With HSE06 hybrid DFT, we obtain for a Cl-for-O substitution next to a Li-for-Ga substitution in beta-gallia (charge 0, spin 1/2, on the Ga site with 4 O at a mean 1.84 Å and the O site with 3 Ga at a mean 1.91 Å, about C1 symmetry, nucleus: Ga with 6 O at 1.92 to 2.08 Å, 2.0 Å from the atom with the most spin) a quadrupole coupling eQVzz/h of ⁶⁹Ga of 9.24 MHz, a field-gradient asymmetry η of 0.79, a net spin on the atom (in its Voronoi cell) of -0.006 electrons, a net s spin on the atom (in its PAW sphere) of -0.003 electrons and a net p spin on the atom (in its PAW sphere) of -0.006 electrons.
With r2SCAN+rVV10, we obtain for the band of the twist of NH2 bonded to Ru and Si (mixed with the rock of CH3 bonded to C; 2 modes per cell) at the reacting site after the step Ru(dmbd)(CO)3 → Ru(dmbd)(CO)2* + CO (dmbd = 2,3-dimethylbutadiene) on β-Si3N4(0001) surface terminated with 6.0 NH2 and 6.0 NH per nm² (1.5 nm² cell) (remark: such values missed their lab check in r2SCAN+rVV10; the product may have lower forms) a harmonic wavenumber (intensity-weighted mean) of 1019 cm-1 and a harmonic wavenumber with D in place of H of 804 cm-1.
Calculations on the gas-phase protolysis TaCp(CO)4 + HCl → TaCl(CO)4 + CpH with PW6B95-D3(BJ)//ωB97X-D3(BJ) (remark: the same calculation in ωB97M-V missed its lab check on transition metals' reaction enthalpies) yield a reaction enthalpy at 298 K of 98.1 kJ/mol.
Calculations on the reaction Hf* + 4 F* + 4 Zn(C2H5)2(g) → Hf vacancy + Hf(C2H5)4(g) + 4 ZnF(C2H5)(g) at a top Hf atom (originally bonded to 6 F; already out on the surface, 6.3 Å from its lattice site) on fluorine-terminated m-HfO2(-111) with a F surface density of 18.3 nm⁻² (in a rebuilt form of the surface, 1.31 nm² cell) with rev-vdW-DF2//r2SCAN+rVV10 (remark: r2SCAN+rVV10 missed its lab check on which materials etch; the surface has many rebuilt forms, and lower ones may exist; the surface is metastable, as it has a lower form) yield an overall reaction energy per atom removed of 6.84 eV.
With r2SCAN with HSE06 band edges, we obtain for a Be-for-Zn substitution in cubic ordered Mg0.125Zn0.875Se (space group F-43m) (an ordered alloy, on the 24g site with 4 Se neighbours at a mean 2.46 Å) an only stable charge of 0.00 e.
Calculations on 3-atom Zn cluster on the Rh(111) surface (lowest form found, unreacted with the surface) with r2SCAN+rVV10 (remark: this method missed its lab check; the slab's magnetism may be an artefact) yield a binding energy per atom against isolated adatoms (positive if bound) of 0.11 eV, an energy to detach one atom as an isolated adatom of 0.25 eV, an energy per atom relative to the bulk metal of -0.53 eV and a binding energy per atom against free atoms (positive if bound) of 2.21 eV.
With r2SCAN+rVV10//rev-vdW-DF2, we obtain for the reaction CH3CH2I* → CH3CHI* + H* on Ru(0001) precovered with 5.9 Cl per nm² (1.02 nm² cell) (remark: not checked against measurements) a reaction energy (each species adsorbed separately) of 0.27 eV.
With LAK on r2SCAN geometries, we obtain for an In atom (bonded to 6 O; 3.39 Å from the defect) at interstitial H (charge -1; as H on metal; nearest metals In at 1.8 Å, In at 1.9 Å, In at 2.1 Å, Zn at 3.1 Å and In at 3.4 Å) in amorphous indium-zinc oxide (5:1 In:Zn) (remark: such values missed their lab check, which had only other elements; a learned potential made the glass; the structure isn't a minimum in HSE06; usually not the lowest form at this charge) a quadrupole coupling C_Q of ¹¹⁵In of 177 MHz.
With optB86b-vdW, we obtain for CdCl2 on SnSe2 in antiparallel stacking halfway between AbC AcB and AbC BaC (sites lettered from the bottom, anions in capitals, strained to a common lattice) (remark: not checked against measurements) an electrostatic potential step (vacuum above minus below) of 67.1 mV.
With HSE06 (partly with r2SCAN force constants) + T-matrix, we obtain for a Fe interstitial in α-aluminium oxide (charge +2) (remark: not checked against measurements; the defect's scattering is probably a little low; a charged defect's resonance can depend on the cell's size) a lowest resonant phonon-scattering frequency (sharp or broad, from the scattering phase shifts) of 7.3 THz.
With HSE06 on r2SCAN geometries, we obtain for an O atom (bonded to 4 In; 2.50 Å from the defect) at an O vacancy with one H 6.0 Å away (charge -1; as H on metal; the missing O was bonded to 1 In and 2 Ga; the metals nearest to the vacant site are In at 2.0 Å, Zn at 2.3 Å, Ga at 2.5 Å, Ga at 3.0 Å and In at 3.1 Å) in amorphous 2:3:1 indium-gallium-zinc oxide (remark: such values missed their lab check; a learned potential made the glass; it may ionize in a larger cell; metals trap two of the electrons, and in HSE06 such forms are almost never as stable as charge +1) a quadrupole coupling C_Q of ¹⁷O of 2.12 MHz.
With HSE06 hybrid DFT, we obtain for B on Ge's site next to Bi on Ge's site in diamond-cubic Ge (space group Fd-3m) (at the measured lattice, charge 0, C3v symmetry, local vibrational mode: the highest of 2, 2-fold degenerate) a harmonic wavenumber (64-site cell, one k-point) of 558 cm-1.
With DFT (PBEsol), we obtain for a 4-atom tantalum nucleus on the surface of monolayer MoTe2 (lowest form found, unreacted with the surface) (remark: the same calculation in r2SCAN+rVV10 missed its lab check) an energy per atom relative to the bulk metal of 3.31 eV, a binding energy per atom against free atoms (positive if bound) of 5.63 eV and an energy to split into adsorbed clusters of 2 and 2 atoms of 5.28 eV.
Calculations on the band of the bend of CH bonded to two C and O (mixed with the C-C stretch of CH3 bonded to C; the lower in wavenumber of 2 such; one mode per cell) at the reacting site after the step AlMe2(OiPr) → AlMe(OiPr)* + Me* on bare Mo(110) (1.1 nm² cell) with r2SCAN+rVV10 (remark: the product may have lower forms) yield a share of the named motion in the band of 57 %.
Calculations on an ordered monolayer of the thiol C10H5F17S (R-SH → RS* + H*, R = 1H,1H,2H,2H-perfluorodecyl, H* on a surface anion) on unmodified MgO (100) surface (2.84 molecules per nm², 1 per cell) with rev-vdW-DF2 (remark: this kind of calculation missed its lab check; such tilts were far too large; protons moved, so the layer isn't quite the equation's product) yield a tilt of the tails from the surface normal of 44 degrees.
Calculations on the ligand transfer F* + In(CH3)3 → CH3* + InF(CH3)2, which hands CH3 to a top Al atom (originally bonded to 4 F and 2 O) on AlOF (amorphous) (1.39 nm² cell) with rev-vdW-DF2//r2SCAN+rVV10 (remark: r2SCAN+rVV10 missed its lab check on barriers; a lower path may exist; no saddle was found; one site of one small amorphous model; the barrier may be largely the molecule's release from another site; the starting site has a lower form) yield an activation barrier (from the adsorbed state) of 2.27 eV.